{"formula": "C13H17I2N5O2Pt", "sg": "P-1", "xc": "BEEF-vdW", "mean electron effective mass [m_e]": 4.20}
{"formula": "Al2Se3S2", "sg": "Cm", "case": "-2% uniaxial strain along [010]", "xc": "r2SCAN meta-GGA", "mean electron effective mass [m_e]": 0.65}
{"formula": "PbCdSe2", "sg": "I-42d", "xc": "r2SCAN meta-GGA", "mean electron effective mass [m_e]": 0.48}
{"formula": "copper metasilicate", "sg": "Pmma", "case": "-2.4% (001) biaxial strain", "xc": "mBEEF", "remark": "not the ground state; doubtful", "mean electron effective mass [m_e]": 2.28}